Task: estimate the HISS result for extra In atom at an interstitial site near the amorphous HfO2/amorphous In3GaZn2O8 interface (2.3 Å into the amorphous In3GaZn2O8 from interface 1, bonded to 5 O at charge +3, bonded to 1 In + 4 O at charge +1) (remark: one site in one model; shallow levels aren't counted; includes a wider rearrangement of the stack).
Answer: stable charge with the Fermi level at the VBM of amorphous In3GaZn2O8 3 e and stable charge with the Fermi level at the CBM of amorphous In3GaZn2O8 1 e